PBE+D3(BJ) run on SrAu2 (#191) finished: lowest Γ-point phonon frequency excluding acoustic modes (imaginary reported as negative) = 51.58 cm-1
DFT (PBEsol) run on SnSi3CGe3 (#25) finished: calculated bandgap energy = 0.00 eV
WC run on ordered Ta0.5Nb0.5P (#156) finished: average electron speed at the Fermi level = 2.228 10⁵ m/s
DFT (PBEsol) run on Cd6S5Se (P-4m2) finished: lattice parameter along the a axis = 4.151 Å, unit cell dimension c = 17.58 Å, calculated density = 5.010 g cm⁻³, avg. NN distance rNN = 2.533 Å
DFT (PBE) run on TaW4CN4 (#187) finished: lattice parameter along the a axis = 2.905 Å, unit cell dimension c = 14.39 Å, calculated density = 15.54 g cm⁻³, avg. NN distance rNN = 2.201 Å, minimum distance from Ta to its nearest neighbors = 2.228 Å, distance from tantalum to the furthest atom in its first coordination sphere = 2.228 Å
DFT-LDA run on GaAl2As3 (#44) (remark: doubtful) finished: average electron effective mass = 0.32 m_e
DFT (PBEsol) run on HfSn3O8 (Pmmm) finished: mean atomic volume = 10.9 Å³ per atom
DFT-LDA run on Na6Cr2O8BrCl (P4mm) finished: E_form = -2.08 eV per atom